First-principles data

Task: estimate the HSE06+D3(BJ) result for C2Br3N (space group P21/c, No. 14) (under 1.5 GPa).
Answer: mean electron effective mass 2.05 m_e

Task: estimate the r2SCAN meta-GGA result for tin bismuth lead oxide (SnBi2PbO6) (space group R3, No. 146).
Answer: mean electron effective mass 1.50 m_e

Task: estimate the r2SCAN meta-GGA result for α-quartz GeO2 (space group P3121, No. 152).
Answer: mean electron effective mass 0.41 m_e

Task: estimate the rVV10 result for C5H10N10O2 (space group P-1, No. 2) (remark: doubtful: the cell isn't fully relaxed).
Answer: mean electron effective mass 6.43 m_e

Task: estimate the PBEsol+D3(BJ) result for CO2 (space group Pbcn, No. 60) (under 4.5 GPa).
Answer: mean electron effective mass 0.80 m_e

Task: estimate the optB86b-vdW result for cesium copper fluoride (CsCuF6) (space group R-3, No. 148) (remark: doubtful).
Answer: mean electron effective mass 3.63 m_e

Task: estimate the r2SCAN+rVV10 result for CCl3F3Si (space group C2/m, No. 12).
Answer: mean electron effective mass 2.04 m_e

Task: estimate the r2SCAN meta-GGA result for LaYScAlO6 (space group R3) (-1.5% uniaxial strain along [11-20], other dimensions held) (remark: doubtful).
Answer: mean electron effective mass 3.33 m_e

Task: estimate the DFT-LDA result for ordered PbZr0.5Ti0.5O3 (space group Pmm2, No. 25) (remark: doubtful).
Answer: mean electron effective mass 1.02 m_e

Q: What does DFT (PBEsol) give for silver gallium sulfide (AgGaS2) (space group R-3m, No. 166)?
A: The mean electron effective mass is 0.31 m_e.

Q: What does r2SCAN+rVV10 give for zinc gallium sulfide (ZnGa2S4) (space group P-3m1, No. 164)?
A: The mean electron effective mass is 0.25 m_e.

Task: estimate the DFT (PBEsol) result for potassium cadmium tin iodide (K2CdSnI6) (space group R3, No. 146).
Answer: mean electron effective mass 0.36 m_e